formula & symmetry & case & theory & remark & result \\
\hline
inverse Heusler CoMn₂Sb(110) slab & - & 8.3 Å film & hybrid DFT (HSE06) & - & net magnetic moment 2.41 μB per atom \\
Fe₂YO₆ & P3̄1m & - & r²SCAN-L & - & largest spin moment on one atom 1.880 μB \\
Zr₆MgN & P1̄ & Nb_Zr center (14-fold site), 1 in 18 & hybrid DFT (HSE06) & - & density of states within about 0.4 eV of the Fermi level 0.619 states/eV per atom \\
InY₃O & P6₃/mmc & La_Y center, 16.7% La & DFT (r2SCAN) & - & density of states within about 0.4 eV of the Fermi level 0.796 states/eV per atom \\
Al₂ZnY₈(010) slab & C2/m & 7.6 Å film & HISS & doubtful: it includes the strain energy of another functional's geometry & surface energy 1.11 J/m² \\
MgRbCl₃ & Pm3̄m & Pb_Mg center, 1 in 7 & PBEsol+D3 & doubtful: it includes the strain energy of another functional's geometry & substitution energy 2.94 eV \\
Co₂MgP₂ & Fmmm & - & MACE-MPA-0 (machine-learned potential) & - & volume 12.7 Å³ per atom \\
Li2BaCd2SiGe & C2/m & - & DFT-PBEsol & - & density 5.201 g/cm³; mean distance to the nearest neighbour 2.773 Å; lattice constant a 17.45 Å; lattice constant b 4.508 Å; lattice constant c 7.831 Å; β of the conventional cell 98.76 ° \\